SnPt3S2Se6 [P3m1], neutral Se vacancy (site 5 of 6), 36-atom cell | r²SCAN+D3(BJ) | N(E) within ~0.4 eV of EF 0.177 states/eV per atom
gold diantimonide (AuSb2) [Pa-3, no. 205] | PBE+D4 | N(E) within ~0.4 eV of EF 0.403 states/eV per atom